Calculations on orthorhombic NbW₃Te₆Se₂ (space group Pmm2) with r2SCAN+rVV10 yield a plasma frequency ω_p of 1.47 eV, a root mean square (RMS) electron velocity on the Fermi surface of 2.63 ×10⁵ m/s, a figure of merit ρ_0λ of 63.4 ×10⁻¹⁶ Ω m², a smallest principal plasma frequency of 0.51 eV, a maximum plasma frequency of 2.20 eV and a resistivity–mean free path product along the best axis of 29.8 ×10⁻¹⁶ Ω m².
With r²SCAN, we obtain for rhombohedral SrCa₂Cu₂Si₂ (space group R3̄m) a plasma frequency ω_p of 2.63 eV, a root mean square (RMS) electron velocity on the Fermi surface of 4.30 ×10⁵ m/s, a figure of merit ρ_0λ of 32.5 ×10⁻¹⁶ Ω m², a smallest principal plasma frequency of 1.63 eV, a maximum plasma frequency of 3.01 eV and a resistivity–mean free path product along the best axis of 25.3 ×10⁻¹⁶ Ω m².
With r²SCAN, we obtain for hexagonal ordered ScTe₀.₅S₀.₅ (space group P6₃/mmc) a plasma frequency ω_p of 2.16 eV, a root mean square (RMS) electron velocity on the Fermi surface of 3.56 ×10⁵ m/s, a figure of merit ρ_0λ of 44.1 ×10⁻¹⁶ Ω m², a smallest principal plasma frequency of 1.52 eV, a maximum plasma frequency of 2.42 eV and a resistivity–mean free path product along the best axis of 35.9 ×10⁻¹⁶ Ω m².
Calculations on orthorhombic La₃AuN (space group Ima2) with r2SCAN+rVV10 yield a plasma frequency ω_p of 3.01 eV, a root mean square (RMS) electron velocity on the Fermi surface of 3.67 ×10⁵ m/s, a figure of merit ρ_0λ of 20.9 ×10⁻¹⁶ Ω m², a smallest principal plasma frequency of 2.90 eV, a maximum plasma frequency of 3.17 eV and a resistivity–mean free path product along the best axis of 19.3 ×10⁻¹⁶ Ω m².
With r²SCAN, we obtain for trigonal Ti₁₀Sb₇ (space group P3̄1m) a plasma frequency ω_p of 1.85 eV, a root mean square (RMS) electron velocity on the Fermi surface of 1.83 ×10⁵ m/s, a figure of merit ρ_0λ of 29.4 ×10⁻¹⁶ Ω m², a smallest principal plasma frequency of 1.81 eV, a maximum plasma frequency of 1.94 eV and a resistivity–mean free path product along the best axis of 29.1 ×10⁻¹⁶ Ω m².
Calculations on monoclinic CuAg₅ (space group Cm) with r²SCAN yield a plasma frequency ω_p of 8.30 eV, a root mean square (RMS) electron velocity on the Fermi surface of 12.5 ×10⁵ m/s, a figure of merit ρ_0λ of 9.33 ×10⁻¹⁶ Ω m², a smallest principal plasma frequency of 8.05 eV, a maximum plasma frequency of 8.53 eV and a resistivity–mean free path product along the best axis of 8.95 ×10⁻¹⁶ Ω m².
With r2SCAN+rVV10, we obtain for hexagonal Sr₃PdSn₃Bi₂ (space group P6̄2m) a plasma frequency ω_p of 3.94 eV, a root mean square (RMS) electron velocity on the Fermi surface of 6.15 ×10⁵ m/s, a figure of merit ρ_0λ of 21.1 ×10⁻¹⁶ Ω m², a smallest principal plasma frequency of 3.58 eV, a maximum plasma frequency of 4.11 eV and a resistivity–mean free path product along the best axis of 19.5 ×10⁻¹⁶ Ω m².
With r²SCAN, we obtain for Zr5Ru4Au (space group P4/mmm) a plasma frequency ω_p of 3.98 eV, a root mean square (RMS) electron velocity on the Fermi surface of 5.18 ×10⁵ m/s, a figure of merit ρ_0λ of 17.5 ×10⁻¹⁶ Ω m², a smallest principal plasma frequency of 2.57 eV, a maximum plasma frequency of 4.52 eV and a resistivity–mean free path product along the best axis of 13.7 ×10⁻¹⁶ Ω m².
Calculations on TaSeBr (space group C2/m) with r2SCAN+rVV10 yield a plasma frequency ω_p of 1.68 eV, a root mean square (RMS) electron velocity on the Fermi surface of 2.89 ×10⁵ m/s, a figure of merit ρ_0λ of 54.3 ×10⁻¹⁶ Ω m², a smallest principal plasma frequency of 0.96 eV, a maximum plasma frequency of 2.42 eV and a resistivity–mean free path product along the best axis of 29.5 ×10⁻¹⁶ Ω m².
Calculations on orthorhombic AgS (space group Cmcm) with r²SCAN yield a plasma frequency ω_p of 3.08 eV, a root mean square (RMS) electron velocity on the Fermi surface of 5.04 ×10⁵ m/s, a figure of merit ρ_0λ of 26.7 ×10⁻¹⁶ Ω m², a smallest principal plasma frequency of 0.90 eV, a maximum plasma frequency of 3.75 eV and a resistivity–mean free path product along the best axis of 17.9 ×10⁻¹⁶ Ω m².
With r2SCAN+rVV10, we obtain for LaY2Se4 (space group Cmcm) a plasma frequency ω_p of 2.29 eV, a root mean square (RMS) electron velocity on the Fermi surface of 4.37 ×10⁵ m/s, a figure of merit ρ_0λ of 44.9 ×10⁻¹⁶ Ω m², a smallest principal plasma frequency of 1.45 eV, a maximum plasma frequency of 3.21 eV and a resistivity–mean free path product along the best axis of 24.4 ×10⁻¹⁶ Ω m².
Calculations on cubic Mg₂Rh₆C (space group Fm3̄m) with r²SCAN yield a plasma frequency ω_p of 4.69 eV, a root mean square (RMS) electron velocity on the Fermi surface of 4.42 ×10⁵ m/s and a figure of merit ρ_0λ of 10.3 ×10⁻¹⁶ Ω m².